DFT results

crystal	symmetry	system	method	remark	formation enthalpy [eV]
Zn3Se2Te	C222	neutral H interstitial, 24-atom cell, from the pure elements	DFT-HSE06	doubtful: it includes the strain energy of another functional's geometry	2.50
NbRuRhPt	Pmmm, no. 47	neutral v_Ru center, 32-atom cell, chemical potentials of the pure elements	DFT-HSE06	doubtful: it includes the strain energy of another functional's geometry	2.28
SrPdRhGe2	I-4m2	neutral Sr vacancy, 25-atom cell, from the pure elements	DFT-r2SCAN	-	3.35
Ti6CoGa2	P-62m	neutral Ti vacancy (13-fold site), 27-atom cell, from the pure elements	DFT-PBEsol	-	2.65
PtNi3Al4	I4/mmm, no. 139	neutral v_Al center, 32-atom cell, chemical potentials of the pure elements	SG4	doubtful: it includes the strain energy of another functional's geometry	2.54
V5W11	P4/mmm, no. 123	neutral Va_V center (site 1 of 3), 32-atom simulation cell, V-rich chemical potentials	SOGGA	doubtful: it includes the strain energy of another functional's geometry	4.68
MgZnHfO4	Imma, no. 74	neutral Zn_Mg center, 28-atom cell, chemical potentials of the pure elements	DFT-HSE06	doubtful: it includes the strain energy of another functional's geometry	2.80
Y2RuIr3Ga4	P-4m2, no. 115	neutral v_Ga center (site 2 of 3), 30-atom cell, chemical potentials of the pure elements	DFT (LDA)	doubtful: it includes the strain energy of another functional's geometry	1.84
Cu2InAlSSe3	P1	neutral Xe interstitial, 40-atom cell, from the pure elements	DFT-HSE06	doubtful: it includes the strain energy of another functional's geometry	4.92
Hf6TiN7	R-3, no. 148	neutral N_i center, 28-atom cell, chemical potentials of the pure elements	BEEF-vdW	doubtful: it includes the strain energy of another functional's geometry	3.46
Zr2TiS4Se2	Cm, no. 8	neutral v_S center (site 4 of 4), 36-atom cell, chemical potentials of the pure elements	DFT (LDA)	doubtful: it includes the strain energy of another functional's geometry	3.00
Hf5ZrRu6	Cmmm	neutral Zr-on-Hf antisite (site 3 of 3), 36-atom cell, from the pure elements	optB88-vdW	doubtful: it includes the strain energy of another functional's geometry	0.30
MgCoCuO4	Imma	neutral O vacancy (4-fold site), 28-atom cell, from the pure elements	r2SCAN+rVV10	doubtful: it includes the strain energy of another functional's geometry	3.21
Sr4Au5Ge3	Cm, no. 8	neutral He_i center, 36-atom cell, chemical potentials of the pure elements	DFT-PBEsol	-	1.11
Sc3RuPt2	P4/mmm	neutral Sc vacancy (14-fold site), 24-atom cell, from the pure elements	DFT-r2SCAN	doubtful	3.72
ScRh3B4	P6_3/m, no. 176	neutral v_Sc center, 32-atom cell, chemical potentials of the pure elements	mBEEF	doubtful: it includes the strain energy of another functional's geometry	4.55
Sr5Al6	P-6m2, no. 187	neutral v_Sr center (16-fold site), 33-atom simulation cell, Al-rich chemical potentials	DFT-HSE06	doubtful: it includes the strain energy of another functional's geometry	0.97
Mg2AuIn	P4/mmm	neutral Au vacancy, 32-atom cell, from the pure elements	DFT-r2SCAN	-	1.04
SrCaCu2P2	P-3m1, no. 164	neutral v_Cu center, 24-atom cell, chemical potentials of the pure elements	r2SCAN+rVV10	-	0.63
La2Ni4GaSi3	P-4m2, no. 115	neutral Ga_Ni center (site 2 of 3), 30-atom cell, chemical potentials of the pure elements	DFT-PBEsol	-	0.25
InGa4AlN6	R3, no. 146	neutral In_Ga center (site 1 of 2), 24-atom cell, chemical potentials of the pure elements	MACE-MPA-0 (machine-learned potential)	-	1.33
La2Pd3AuGa4	P-4m2, no. 115	neutral Au_La center, 30-atom cell, chemical potentials of the pure elements	PET-OMat-S (machine-learned potential)	-	2.82
ScHfTaO6	P4_2nm, no. 102	neutral v_Sc center, 36-atom cell, chemical potentials of the pure elements	DFT-r2SCAN	-	15.13
Sc4InBiN2	P-6m2	neutral Sc vacancy (site 1 of 2), 32-atom cell, from the pure elements	DFT-r2SCAN	doubtful	2.19
CdSnCl6	R-3	neutral Cd interstitial, 32-atom cell, from the pure elements	DFT-HSE06	doubtful: it includes the strain energy of another functional's geometry	-0.57
Zr4PtSi	P4/mcc, no. 124	neutral Pt_i center, 24-atom cell, chemical potentials of the pure elements	GAM	doubtful: it includes the strain energy of another functional's geometry	3.09
TiMnO4	P2_1/c, no. 14	neutral Ti_Mn center, 36-atom cell, chemical potentials of the pure elements	r2SCAN+rVV10	doubtful: it includes the strain energy of another functional's geometry	-3.89
In6NAs5	P3m1, no. 156	neutral In_As center (site 5 of 5), 36-atom cell, chemical potentials of the pure elements	DFT-r2SCAN	-	2.30
Nb14WFe	P4/mmm, no. 123	neutral v_Nb center (site 2 of 5), 32-atom cell, chemical potentials of the pure elements	vdW-DF3-opt1	doubtful: it includes the strain energy of another functional's geometry	2.43
Ca4ZnAl	P4/mmm, no. 123	neutral Al_Zn center, 24-atom cell, chemical potentials of the pure elements	DFT-HSE06	doubtful: it includes the strain energy of another functional's geometry	0.06
CaAuAs	P31m, no. 157	neutral v_Au center, 27-atom cell, chemical potentials of the pure elements	DFT-PBEsol	-	0.55
Hf6PdIn2	P-62m	neutral In-on-Hf antisite (13-fold site), 27-atom cell, from the pure elements	vdW-DF3-opt2	doubtful: it includes the strain energy of another functional's geometry	0.31